The band of the O-H stretch of OH bonded to Si (2 modes per cell) at the reacting site before the step O-H* + Si(nPr)Cl3 → O-SiCl3* + C3H8 on low-cristobalite SiO2(101) (single-silanol coverage: 4.9 nm⁻²) (1.6 nm² surface cell) was studied in PBEsol, where its mean length of the stretching bonds equals 0.979 Å.

Within PBEsol, the band of the Si-H stretch of SiH bonded to three Si (2 modes per cell) at the reacting site before the step Si-H* + SiMe3Cl → Si-SiMe3* + HCl on Si(100)-(2×1)-H phase with all dimers doubly occupied as H–Si–Si–H (1.2 nm² surface cell) is found to have a mean length of the stretching bonds of 1.506 Å.